Calculated properties

[LDA] IrCu₃ (space group Pm-3m): mean magnitude of the group velocity on the Fermi surface = 3.804 10⁵ m/s
[PBEsol] cubic perovskite barium zirconium oxide, +2% uniaxial strain along [001]: lowest zone-centre optic mode frequency (negative when imaginary) = 46.44 1/cm, one-third of the trace of the high-frequency dielectric tensor = 4.935, directionally averaged long-wavelength refractive index = 2.221, Δn (n_e − n_o) = -0.010; vs experiment: unstrained BaZrO3 (Pm-3m): electronic permittivity = 4
[LDA] CaFe2Si2 (space group I4/mmm), +2% uniaxial strain along [100]: DOS near E_F (about ±0.2 eV) = 0.931 states/eV per atom, near-E_F spin polarization = -54.21 %, highest spin magnetic moment among all atomic sites = 1.355 μ_B
[PET-OMAD-S (machine-learned potential)] Zr₂CO (space group R3m): elastic constant C44 = 67.76 GPa, ν_VRH = 0.280, aggregate compressional wave velocity V_P = 6.732 km/s, shear sound speed (polycrystalline) = 3.723 km/s, Debye temperature derived from elastic moduli = 532.6 K
[PBEsol] BaAlGa2Si (space group I4mm): elastic constant C33 = 114.1 GPa, elastic constant C44 = 53.27 GPa, maximum zone-centre vibrational frequency of the computational cell = 358.0 1/cm, ΔH_mix relative to BaGa₃Si (I4mm) and BaAl₃Si (I4mm) = 3.450 meV atom⁻¹, ν_VRH = 0.229, aggregate compressional wave velocity V_P = 4.708 km/s
[WC] LaGa₆AlN₈ (space group P-42m): atomic volume = 12 Å³ per atom
[r²SCANh] Sr2MnZnO2Te2 (space group Cm): magnetic moment per atom = 0.0 μB per atom
[r²SCAN-L] NbTaV (space group Imma): atomic volume = 17 Å³ per atom
[MACE-MPA-0 (machine-learned potential)] SbGa₃NAs₃ (space group Pm) (remark: doubtful: it relaxed to a cell whose proportions differ from the given one's by over 8%): atomic volume = 22 Å³ per atom
[PET-MAD-S 1.6 (machine-learned potential)] Al₆SbAs₅ (space group Cm): Debye temperature derived from elastic moduli = 345.4 K
[rev-vdW-DF2] BaSr₂Mg₂As₄ (space group C2/m): enthalpy of formation = -1.0 eV/atom
[PET-OMat-S (machine-learned potential)] Heusler Co₂MnGa, +1% biaxial strain in the (111) plane: atomic volume = 12 Å³ per atom
[vdW-DF-C09] HfTiSe₂Te₂ (space group Pm): atomic volume = 25 Å³ per atom
[PBE0] Ti2Pt2SnSi (space group R3m): computed minimum direct band gap = 2.413 eV
[MVS] KBiF₆ (potassium hexafluorobismuthate(V)) (space group P312): conduction-band effective mass = 1.86 m₀
[PBEsol] Mg2SiTe4 (space group I-42m): total (electronic + ionic) dielectric constant = 9